First-principles data

compound	symmetry	method	shear modulus [GPa]	Young's modulus [GPa]	Poisson ratio	density [g/cm³]	hydrostatic bulk modulus [GPa]	universal anisotropy index
monoclinic C1 Fe1 Ge2 Mn1 Sc2	Cm	DFT-r2SCAN	67.1	168	0.25	5.70	110	0.45
tetragonal Cl1 Ni1 O3 Sr2	P4/nmm	r2SCAN+U	43.6	107	0.23	4.89	57.8	0.99